crystal, case, functional, remark, result
"Si(111), with one OH on each top Si atom", "ordered monolayer of the silanetriol C4H12O3Si (O-H* + R-Si(OH)3 → O-Si(OH)2R* + H2O, R = butyl)", BEEF-vdW on rev-vdW-DF2 geometries, "not checked against measurements; the silanes aren't cross-linked; a small difference, which magnifies errors", ΔE_rxn per additional molecule for a coverage change from 3.13 to 3.91 nm⁻² (exothermic if negative) -0.4 eV
uncoated RuO2(110) substrate, "ordered monolayer of C6H6O (R-OH → RO* + H*, R = phenyl, H* on a surface anion)", rev-vdW-DF2, "not checked against measurements; r2SCAN+rVV10's magnetism here may be an artefact; a small difference, which magnifies errors; at one density or more, without spin, though the layer may be magnetic", ΔE_rxn per additional molecule for a coverage change from 2.55 to 3.40 nm⁻² (exothermic if negative) -1.0 eV; ΔE_rxn per additional molecule for a coverage change from 3.40 to 5.10 nm⁻² (exothermic if negative) -1.1 eV
Ni(111) (clean surface), "ordered monolayer of the alkyne C8H6 (R-C≡CH → RCC* + ½ H2, R = phenyl)", r2SCAN+rVV10 on rev-vdW-DF2 geometries, "not checked against measurements; a small difference, which magnifies errors", ΔE_rxn per additional molecule for a coverage change from 3.21 to 3.85 nm⁻² (exothermic if negative) -2.3 eV; ΔE_rxn per additional molecule for a coverage change from 3.85 to 4.81 nm⁻² (exothermic if negative) -2.2 eV
Al(111) (clean surface), "ordered monolayer of the phosphonic acid C18H39O3P (R-PO(OH)2 → RPO3H* + ½ H2, R = octadecyl)", optB88-vdW on rev-vdW-DF2 geometries, "not checked against measurements; a thicker slab binds a little more weakly; a small difference, which magnifies errors", ΔE_rxn per additional molecule for a coverage change from 3.63 to 4.15 nm⁻² (exothermic if negative) -4.2 eV; ΔE_rxn per additional molecule for a coverage change from 4.15 to 4.84 nm⁻² (exothermic if negative) -4.5 eV
Ru(10-10) (clean surface), "ordered monolayer of the amine C6H7N (R-NH2 → RNH2*, R = phenyl)", rev-vdW-DF2, "not checked against measurements; a small difference, which magnifies errors; at one density or more, a ring has leant over, and binds through its carbons", ΔE_rxn per additional molecule for a coverage change from 3.49 to 4.36 nm⁻² (exothermic if negative) 0.0 eV
Pd(111) (clean surface), "ordered monolayer of the phosphonic acid C6H7O3P (R-PO(OH)2 → RPO3H* + ½ H2, R = phenyl)", rev-vdW-DF2, "not checked against measurements; r2SCAN+rVV10's magnetism here may be an artefact; a small difference, which magnifies errors; at one density or more, without spin, though the layer may be magnetic", ΔE_rxn per additional molecule for a coverage change from 3.81 to 4.36 nm⁻² (exothermic if negative) -0.5 eV; ΔE_rxn per additional molecule for a coverage change from 4.36 to 5.09 nm⁻² (exothermic if negative) -1.0 eV
bare monoclinic HfO2(001), "ordered monolayer of the carboxylic acid C8H8O2 (R-COOH → RCOO* + H*, R = benzyl, H* on a surface anion)", rev-vdW-DF2, "not checked against measurements; the surface may rebuild to a lower form; a small difference, which magnifies errors; at one density or more, includes a rearrangement of the surface", ΔE_rxn per additional molecule for a coverage change from 2.53 to 3.79 nm⁻² (exothermic if negative) -2.3 eV
Au(111) (clean surface), "ordered monolayer of the carboxylic acid C7H6O2 (R-COOH → RCOO* + ½ H2, R = phenyl)", BEEF-vdW on rev-vdW-DF2 geometries, "not checked against measurements; without the herringbone reconstruction; a small difference, which magnifies errors", ΔE_rxn per additional molecule for a coverage change from 3.43 to 3.92 nm⁻² (exothermic if negative) 0.2 eV; ΔE_rxn per additional molecule for a coverage change from 3.92 to 4.58 nm⁻² (exothermic if negative) -0.5 eV